First-principles data

compound  system  method  remark  k_B T² d ln k_des/dT for molecular desorption at 250 °C [eV]  log10(k_des/s⁻¹) for molecular desorption at 150 °C  log10(k_des/s⁻¹) for molecular desorption at 250 °C  log10(k_des/s⁻¹) for molecular desorption at 350 °C  log10(k_des/s⁻¹) for molecular desorption at 450 °C
amorphous MoO3 with 4.1 OH/nm² (model of the native oxide on Mo)  bis(cyclopentadienyl)dihydridomolybdenum adsorbed, 1.46 nm² periodic slab model  transition-state theory on HSE06-D3(BJ)//r2SCAN+rVV10  not checked against measurements; one patch of a glass that a learned potential made  2.21  -7.7  -2.6  0.8  3.2